r2SCAN+D3(BJ) predicts that the (100) Cu8 P1 surface (space group I4/mmm, #139) (d_slab = 15.1 Å) has a near-Fermi-level density of states (DOS, window half-width ≈ 0.2 eV) of 0.332 states/eV per atom. r²SCAN predicts that a two-dimensional structure of Ca1 Cl6 Mn1 (space group C2, #5) (layer number N = 1) (remark: doubtful: it includes the strain energy of another functional's geometry) has a ΔHf of -1.71 eV per atom.